Computed values

Task: estimate the r²SCAN-D4/SMD//B3LYP-D4 result for the aqueous cleavage of the Ge-O bond of Ge(OH)3-OGe(OH)3 (a cluster model of GeO2) by H2PO4⁻ (3 further explicit waters, etchant at 1 mol/L, associative path) (remark: this method missed its lab check; in ωB97M-V/SMD it lies below a neighboring minimum, so is no barrier from that side).
Answer: Gibbs energy of the third transition state relative to the separated reactants (Ge-O breaks, 25 °C) 7.8 kJ/mol

Q: What does r2SCAN give for TiN(001)/a-Ta2O5/TiN(001) stack with an interstitial O (1.9 Å from the electrode's outer plane at interface 2, 8.6×10¹³ per cm²) (remark: one site in one model; the oxide holds a little charge at the Fermi level; only its sign was checked against measurements)?
A: The shift of the electron barrier (positive if the effective work function rises) is 0.05 eV.

Task: estimate the r²SCAN+rVV10 result for polar orthorhombic (Pca21) HfO2 with Al on 12.5% of the cation sites and compensating vacancies on 3.12% of the O sites ((001) film at +2% biaxial strain, one quasi-random Hf28Al4O62 cell, single domain, axis 1 the long one and 3 along the polarization as counted from fluorite) (remark: not checked against measurements; a more distorted form of the stress-free polar phase is lower).
Answer: elastic constant C11 165 GPa, elastic constant C22 349 GPa, elastic constant C33 306 GPa, elastic constant C23 111 GPa, elastic constant C13 30 GPa and elastic constant C12 68 GPa

Task: estimate the r2SCAN result for O on Si's site in diamond cubic Si (space group Fd-3m) (charge +1, C2v symmetry, atom: the defect's O, with 2 Si as neighbours).
Answer: on-site force constant (stiffest axis, with all other atoms held) 29.4 eV/Å², on-site force constant (middle axis, with all other atoms held) 6.19 eV/Å² and on-site force constant (softest axis, with all other atoms held) 2.97 eV/Å²

Q: What does HSE06 (relaxed in HSE06) give for one added water molecule (whole or as two hydroxyls) in amorphous InGaZnO4 (cooled at 270 K/ps) (mean over sites beside voids, Fermi level at the conduction band minimum, against water vapour) (remark: a learned potential made the glass; not checked against measurements, and a related check on crystals missed; without dispersion)?
A: The formation energy (charge 0, as two hydroxyls) is -1.33 eV and the formation energy (charge 0, as a whole molecule) is -0.64 eV.

Task: estimate the PBEsol result for Cl substituting for Co at the coincidence interface of CoAl(110) with Si-terminated 3C-SiC(111) (one solute atom per 0.90 nm², matched at 8:11 surface cells, rotated by 12.4°, SiC strained by 3.1% and -3.3%) (remark: the same calculation in r2SCAN missed its lab check; an idealized interface, with no sites tried inside the SiC; the host has moments that may be an artifact; the interface was relaxed in a higher electronic state).
Answer: Rice-Wang change in the work of separation per solute atom (negative if embrittling) (solute on the CoAl fracture surface) -2.86 eV

Task: estimate the HSE06 ΔSCF on r²SCAN+rVV10 geometries result for a Cl atom (bonded to Ge of the surface) of the adsorbed product of the step MoO2Cl2 → MoO2Cl* + Cl* on bare Ge(100) p(2×2) surface with tilted dimers (coverage 0.78 per nm²) (remark: not checked against measurements; the product may have lower forms).
Answer: core-level Cl 2p3/2 binding-energy shift (relative to Cl bonded to Mo in gaseous MoO2Cl2) -3.62 eV

Q: What does HSE06 give for a vacancy of O next to a vacancy of O in wurtzite ZnO (space group P63mc) (in its lowest form at each charge) (remark: not checked against measurements)?
A: The change in formation energy at a hydrostatic volume change of -1.5% (charge +2, Fermi level at the valence band top) is 78 meV, the change in formation energy at a hydrostatic volume change of +1.5% (charge +2, Fermi level at the valence band top) is -98 meV, the change in formation energy at -2% biaxial strain in the (001) plane (charge +2, Fermi level at the valence band top) is 177 meV, the change in formation energy at +2% biaxial strain in the (001) plane (charge +2, Fermi level at the valence band top) is -284 meV, the change in formation energy at -1% strain under uniaxial stress along [100] in the most favourable orientation (charge +2, Fermi level at the valence band top) is 42 meV and the change in formation energy at +1% strain under uniaxial stress along [100] in the most favourable orientation (charge +2, Fermi level at the valence band top) is -16 meV.

Q: What does transition-state theory on PBEsol give for a single Rh adatom on one layer of pseudomorphic Ir on Rh(111) (remark: not checked against measurements; the added element's arrangement is assumed)?
A: The rate per path of hopping in the easiest direction (25 °C) is 2.3e+08 s⁻¹, the rate per path of hopping in the easiest direction (100 °C) is 1.5e+09 s⁻¹, the rate per path of hopping in the easiest direction (250 °C) is 1.2e+10 s⁻¹ and the rate per path of hopping in the easiest direction (400 °C) is 3.9e+10 s⁻¹.

Q: What does harmonic transition-state theory on r²SCAN+rVV10//rev-vdW-DF2 give for CH3CHCH(ads) → CH3CCH(ads) + H(ads) on the W(110) surface (remark: the same calculation in rev-vdW-DF2 missed its lab check on barriers; the saddle is mainly another motion than the bond's breaking)?
A: The log10 of the forward rate constant in s⁻¹ (200 °C) is 12.8, the log10 of the forward rate constant in s⁻¹ (300 °C) is 12.8, the log10 of the forward rate constant in s⁻¹ (400 °C) is 12.7 and the log10 of the backward rate constant in s⁻¹ (300 °C, per site at unit coverages) is -1.7.

Q: What does RPBE//rev-vdW-DF2 give for AlH(Me-amd) on Ni(111) (Me-amd: N,N'-dimethylacetamidinate) (remark: the same calculation in rev-vdW-DF2 missed its lab check; some starts fell apart, so it may be short-lived)?
A: The formation energy (against Al(s), CH4(g), NH3(g) and H2(g)) is 4.68 eV.

Task: estimate the LDA result for wurtzite Al0.67Sc0.33N:Ca (6.25% of cation sites) with compensating N vacancies (2.08% of N sites) (stress-free, one quasi-random Al29Sc16Ca3N47 cell, single domain) (remark: not checked against measurements).
Answer: elastic constant C11 258 GPa, elastic constant C12 141 GPa, elastic constant C13 130 GPa, elastic constant C33 187 GPa and elastic constant C44 92 GPa